## bare Ni(111), ordered monolayer of the carboxylic acid C7H5F9O2 (R-COOH → RCOO* + ½ H2, R = 1H,1H,2H,2H-perfluorohexyl), 2.75 molecules per nm², 1 per cell
BEEF-vdW on rev-vdW-DF2 geometries results
remark: not checked against measurements; uncertain by about 0.2 μB
spin moment of the ferromagnetic slab after coating minus that before: 0.1 μB per molecule